Computed values

Q: What does PBEsol give for TiTaW in Imma, no. 74 (remark: without LO-TO splitting)?
A: The maximum zone-center phonon frequency (no LO-TO splitting) is 402 cm^-1.